DFT results

* 4H-SiC, F-for-C substitution adjacent to a Ga-for-Si substitution (F_C–Ga_Si), lowest-energy configuration for each charge state: hybrid DFT (HSE06) (remark: not checked against measurements) ε(2+/0) − E_v 1.59 eV, pressure coefficient of the energy separation from the VBM up to the (+2/0) level 3 meV/GPa, d(E_C − E_T)/dp, +2/0 level -1 meV/GPa
* diamond-cubic Ge [Fd-3m], vacancy of Ge next to interstitial F, in its lowest form at each charge: hybrid DFT (HSE06) ε(+/0) − E_v 0.11 eV, pressure coefficient of the energy separation from the VBM up to the (+1/0) level -11 meV/GPa, d(E_C − E_T)/dp, +1/0 level 63 meV/GPa
* rutile GeO2 [P42/mnm], Ag on Ge's site, net spin 1 μB at charge 0 and 2 μB at charge -1: DD-r²SCAN ε(0/-) − E_v 1.79 eV, E_c − ε(0/-) 3.21 eV
* S site substituted by CO in free-standing 2D 1T-SnS2: dielectric-dependent range-separated hybrid r²SCAN (remark: such values missed their lab check) ε(+/0) − E_v 1.83 eV, E_c − ε(+/0) 1.75 eV, (+1/0) charge transition level relative to the vacuum level -6.19 eV, ε(0/-) − E_v 3.09 eV, E_c − ε(0/-) 0.49 eV, (0/-1) charge transition level relative to the vacuum level -4.93 eV
* cubic BN [F-43m], Sr-for-B substitution (Sr_B): DD-RSH-CAM (remark: not converged with the cell's size; this method missed its lab check) ε(0/-) − E_v 2.38 eV, E_c − ε(0/-) 4.16 eV
* wurtzite BeO [P63mc], Er on Be's site: DD-RSH-CAM (remark: the host's gap may be too wide; the carriers may be the host's own; this method missed its lab check; 4f levels left out) ε(+/0) − E_v 9.30 eV, E_c − ε(+/0) 2.36 eV
* wurtzite AlN [P63mc], Ti on Al's site next to interstitial H, net spin 1 μB at charge +1 and 0 μB at charge 0, in a metastable form at charge 0: DD-r²SCAN (remark: one charge is never the lowest (negative U); a lower electronic state was found) ε(+/0) − E_v 5.54 eV, E_c − ε(+/0) 1.11 eV
* diamond cubic Si [Fd-3m], Zn on Si's site next to interstitial O, net spin 0 μB at charge 0 and 1 μB at charge -1, in a metastable form at charge 0: hybrid DFT (HSE06) ε(0/-) − E_v 0.73 eV, E_c − ε(0/-) 0.42 eV
* anatase TiO2, Cr-for-Ti substitution (Cr_Ti), total spin moment of 1 μB in the +1 charge state and 2 μB in the 0 charge state: DD-r²SCAN ε(+/0) − E_v 1.28 eV, E_c − ε(+/0) 2.69 eV
* GaN, Sc-for-Ga substitution adjacent to interstitial N (Sc_Ga–N_i), lowest-energy configuration for each charge state: DD-r²SCAN (remark: not checked against measurements) ε(0/-) − E_v 2.67 eV, pressure coefficient of the energy separation from the VBM up to the (0/-1) level 4 meV/GPa, d(E_C − E_T)/dp, 0/-1 level 33 meV/GPa
* rutile SnO2 [P42/mnm], Pd-for-Sn substitution (Pd_Sn), lowest-energy configuration for each charge state: DFT (r2SCAN) (remark: one charge would lose its carrier to a band; not checked against measurements) ε(0/-) − E_v 2.16 eV, pressure coefficient of the energy separation from the VBM up to the (0/-1) level 29 meV/GPa, d(E_C − E_T)/dp, 0/-1 level 25 meV/GPa
* alpha-Al2O3, Y-for-Al substitution adjacent to the O vacancy (Y_Al–V_O), lowest-energy configuration for each charge state: DD-r²SCAN (remark: not checked against measurements) ε(+/0) − E_v 5.52 eV, pressure coefficient of the energy separation from the VBM up to the (+1/0) level 0 meV/GPa, d(E_C − E_T)/dp, +1/0 level 51 meV/GPa